| compound | symmetry | method | result |
|---|---|---|---|
| B5Sc3Sn | P-6m2 | PBE | volumetric mass density 4.60 g/cm³; energy relative to the most stable decomposition products 38 meV/atom; cohesive energy 5.94 eV per atom; electronic density of states at the Fermi level N(EF) 0.38 per eV per atom |
| AsBiCs2Zr | C2/m | r2SCAN | volumetric mass density 4.74 g/cm³; energy relative to the most stable decomposition products 118 meV/atom; cohesive energy 3.17 eV per atom |
| LiPtH3 | Pm-3m | PBEsol | volumetric mass density 7.92 g/cm³; electronic density of states at the Fermi level N(EF) 0.11 per eV per atom |
| CoFNa4O4 | C2/m | r2SCAN | volumetric mass density 2.97 g/cm³; energy relative to the most stable decomposition products 52 meV/atom; cohesive energy 3.80 eV per atom |
| PScSe4Th2 | C2/c | r2SCAN+rVV10 | volumetric mass density 7.07 g/cm³; energy relative to the most stable decomposition products 76 meV/atom; cohesive energy 5.79 eV per atom |
| MnN3V2 | P-62m | r2SCAN | volumetric mass density 6.47 g/cm³; energy relative to the most stable decomposition products 121 meV/atom; cohesive energy 5.47 eV per atom; electronic density of states at the Fermi level N(EF) 0.27 per eV per atom |
| KEuPdO3 | C2/m | r2SCAN | volumetric mass density 6.28 g/cm³; energy relative to the most stable decomposition products -4 meV/atom; cohesive energy 4.55 eV per atom |
| NaP2Pd4 | Cmmm | PBEsol | volumetric mass density 7.87 g/cm³; electronic density of states at the Fermi level N(EF) 0.37 per eV per atom |
| Be2Co5P | I4/mmm | r2SCAN | volumetric mass density 7.39 g/cm³; energy relative to the most stable decomposition products 108 meV/atom; cohesive energy 4.53 eV per atom; electronic density of states at the Fermi level N(EF) 0.28 per eV per atom |
| NaInP2 | P21 | r2SCAN+rVV10 | volumetric mass density 3.30 g/cm³; energy relative to the most stable decomposition products 92 meV/atom; cohesive energy 3.06 eV per atom |
| Cd2Cl2CuO2 | I4/mmm | r2SCAN+rVV10 | volumetric mass density 6.22 g/cm³; energy relative to the most stable decomposition products 152 meV/atom; cohesive energy 3.22 eV per atom |
| CsBrF6 | R-3 | r2SCAN+rVV10 | volumetric mass density 3.99 g/cm³; energy relative to the most stable decomposition products -76 meV/atom; cohesive energy 2.59 eV per atom |